Simulation summary

Calculations on a neutral Bi vacancy (6-fold site) in graţianite (Bi₂MnS₄) (28-atom cell, from the pure elements) with r²SCAN (remark: not the ground state) yield an E_form of 2.46 eV.
Calculations on rhombohedral Ag₂Br₆Ru [R3̄] with rVV10+SOC yield a largest atomic spin magnetic moment of 1.080 μB and a magnitude of the largest atomic orbital magnetic moment of 0.183 μB.
Calculations on rhombohedral H₅KRb₄ [R3̄m] with r²SCAN (remark: doubtful) yield an effective mass of electrons of 0.50 m0.
Calculations on cubic NbTaW₂ [Fm3̄m] with PET-OMAD-S (machine-learned potential) yield a min. optical phonon freq. at Γ (imag. as negative) of 134.7 cm-1.
With r²SCAN, we obtain for a neutral Ti vacancy in triclinic FeTi₂O₅ (iron dititanate) [P1̄] (32-atom cell) a largest atomic spin magnetic moment of 3.939 μB.
Calculations on the (110) tetragonal Sc₂ZnZr surface [P4/mmm] (4.5 Å film) with SevenNet-l3i5 (machine-learned potential) yield an E_surf of 0.75 J/m2.
With PBEsol, we obtain for a neutral F vacancy (site 5 of 8) in monoclinic CaF₈Zn₃ [Cm] (36-atom cell, from the pure elements) an E_form of 5.23 eV.
With PBEsol, we obtain for the (101) tetragonal AuGaZr₄ surface [P4/mcc] (4.2 Å film) a WF of 3.83 eV.
Calculations on Sb on the Sn site in cubic CFe₃Sn [Pm3̄m] (1 in 8) with r²SCAN yield a cell length a of 3.793 angstrom and a volume change per atom of -0.041 %.
Calculations on orthorhombic LaO₈RuSr₃Zn [Amm2] with HLE16 yield a total magnetic moment per atom of 0.21 Bohr magnetons per atom.
Calculations on a (110) film of LaYRuCu (about 7 Å thick, with Ni for the outermost Cu) with r²SCAN yield a WF of 3.18 eV.
With PBEsol, we obtain for Ir on the Cu site in delafossite copper aluminum oxide [R3̄m] (1 in 16) (remark: doubtful: the moment doesn't fit the electron count, so bands are partly filled on this k-mesh) a total magnetic moment per cell of 1 μB and a largest atomic spin magnetic moment of 0.519 μB.